formula	space group	system	functional	result
Mg2AsP7	P1	+2% biaxial strain in the (001) plane	DFT (PBEsol)	minimum optical phonon frequency ω_min at the Γ point (imaginary modes negative) 103.3 1/cm
AsCl6K2Tl	R3, no. 146	(11-20) in-plane biaxial strain of +1.6%	optB88-vdW	mean atomic volume 31.6 Å^3/atom